{"compound": "alpha-quartz O2Si", "space_group": "P3_221, No. 154", "system": "-3.6% uniaxial strain parallel to [0001]", "method": "PBE", "E_strain [meV per atom]": 5.302, "applied uniaxial stress (σ > 0 for tension) [GPa]": -3.210}
{"compound": "Ni6Pt3TaTi2", "space_group": "Pmm2, No. 25", "method": "PET-OMat-S (machine-learned potential)", "polycrystalline shear modulus in the Voigt-Reuss-Hill approximation [GPa]": 90.37, "modulus of elasticity (Hill average) [GPa]": 237.2, "Poisson's ratio (Voigt–Reuss–Hill average)": 0.313, "polycrystalline P-wave velocity [km s⁻¹]": 5.109, "polycrystalline transverse sound velocity [km s⁻¹]": 2.668, "Θ_D (elastic) [K]": 375.7}
{"compound": "LiAg2", "space_group": "P2/m", "method": "LDA", "density of states N(E) averaged over approximately E_F ± 0.2 eV [states/eV per atom]": 0.249}
{"compound": "ordered Ba0.5Sr0.5FI", "space_group": "R-3m, No. 166", "method": "PET-MAD-S 1.6 (machine-learned potential)", "second-order elastic constant C44 [GPa]": 1.65}